Calculated properties

formula, space group, theory, electronic density of states at the Fermi level N(EF) [per eV per atom]
Pd8Zn, "I4/mmm, No. 139", r2SCAN meta-GGA, 1.39
SrCo2Si, R-3m, r2SCAN meta-GGA, 0.26
Y4SiI5, "C2/m, No. 12", r2SCAN+rVV10, 0.34
Ta2CrB2, "P4/mbm, No. 127", r2SCAN meta-GGA, 0.27
Sn2P3O10, P21/m, r2SCAN meta-GGA, 0.12
LuFe2B2, I4/mmm, r2SCAN meta-GGA, 0.31
VCo2Zn, "Fm-3m, No. 225", r2SCAN meta-GGA, 0.35
Ba3Au2Zn4, "C2/m, No. 12", r2SCAN meta-GGA, 0.60